DFT results

Calculations on the reaction O-H* + Ru(EtCp)2 → O-Ru(EtCp)* + EtCpH (Ru(EtCp)2 = bis(ethylcyclopentadienyl)ruthenium) at a full inhibitor layer of trimethoxy(phenyl)silane (bound by SiPh(OMe)3 + H* → SiC8H11O2* + CH4O; 2.1 per nm²), less one molecule per cell, on OH-terminated amorphous SiO₂ (4.1 OH nm⁻²) (1.45 nm² surface unit cell, gas-phase pressure of 10 Pa) with transition-state theory on r²SCAN+rVV10 (remark: not checked against measurements; one patch of a glass that a learned potential made; the product can fall back, so it assumes a further step that takes 1 s; the reference layer relaxed to a lower form; the slab has a lower form; with estimated vibrations) yield a log₁₀ of the net reaction rate per surface site (s⁻¹) at 250 °C, side reactions ignored of -15.4 and a log₁₀ of the net reaction rate per surface site (s⁻¹) at 350 °C, side reactions ignored of -12.2.